At the LAK on r²SCAN geometries level, an In atom (bonded to 5 O; 3.53 Å from the defect) at an O vacancy holding two H (charge 0; as two H on metals; the missing O was bonded to 2 In and 1 Zn; nearest metals In at 2.0 Å, In at 2.4 Å, Zn at 3.2 Å, Ga at 3.3 Å and Ga at 3.6 Å) in non-crystalline InGaZnO4 (remark: such values missed their lab check, which had only other elements; a learned potential made the glass) shows a ¹¹⁵In nuclear quadrupole coupling constant (C_Q) of 241 MHz.